DFT results

| Formula | Space group | Functional | Remark | Energy of mixing from CdZn3Se4 and CdMg3Se4 in the P-43m structure [meV/atom] |
|---|---|---|---|---|
| CdMgZn$_2$Se$_4$ | P-42m | r²SCAN+D3(BJ) | doubtful: it includes the strain energy of another functional's geometry | 6.763 |